compound	case	functional	remark	result
gaseous TaHF4	name: tetrafluorohydridotantalum	PBE0-D3(BJ)//ωB97X-D3(BJ)	not checked against measurements	vertical ionisation energy (VIE) 12.69 eV; adiabatic ionization potential with rearrangement of the cation 10.10 eV; EA_v 0.40 eV; adiabatic EA 1.10 eV; vertical electron detachment energy of the anion 2.18 eV
bare AlN(10-10)	N atom (in C2H6N; bonded to 2 C, and to Al of the surface) of reacted SiH(NMe2)3 (split into C4H13N2Si (on Al and N) and C2H6N (on Al)), coverage 1.08 per nm²	HSE06 ΔSCF on r2SCAN+rVV10 geometries	not checked against measurements; other products may be lower	chemical shift ΔEb of the N 1s core level relative to N with 2 C and one Si as bonded neighbours in an isolated HSi(NMe2)3 molecule -1.28 eV
CH3CHCH2 adsorbed on Ru/Si-terminated CsCl-type RuSi(110)	-	detailed balance with unit sticking on optB88-vdW//rev-vdW-DF2	the same calculation in rev-vdW-DF2 missed its lab check on binding energies	log10 of the rate constant for desorption in s⁻¹ at 200 °C 8.5; log10 of the rate constant for desorption in s⁻¹ at 300 °C 10.0; log10 of the rate constant for desorption in s⁻¹ at 400 °C 11.0
the reaction Al(N(CH3)2)(CH3)* → Al(CH3)* + N(CH3)2* on Al/Sc-terminated Al3Sc(111)	-	rev-vdW-DF2	the saddle has no imaginary mode on a rigid slab	length of the breaking Al-N bond in the transition state 3.21 angstrom; change in forward activation energy on including zero-point energy -0.05 eV